Calculated properties

ordered AlP$_{0.8}$As$_{0.2}$(1 0 0) in Imm2, d$_{slab}$ = 5.8 Å by PBEsol => electron affinity 5.23 eV
ordered ZrSe$_{0.5}$Te$_{1.5}$ in P3m1, neutral Cu interstitial defect ($\mathrm{Cu_{i}}$), 24-site supercell by LDA => density of states within about 0.4 eV of the Fermi level 0.347 states/eV per atom